nonpolar orthorhombic Pbcn polymorph of HfO2 at an Sc cation fraction of 6.25% and a compensating O-vacancy site fraction of 1.56%, clamped to the polar phase's (111) plane at +3% biaxial strain, in its own lowest orientation, one quasi-random Hf30Sc2O63 cell | r²SCAN+rVV10 | Sc effective coordination number: 5.3 | mean bond length around Sc: 2.082 angstrom | Hf effective coordination number: 5.8 | mean bond length around Hf: 2.086 angstrom | O effective coordination number: 2.9 | mean bond length around O: 2.087 angstrom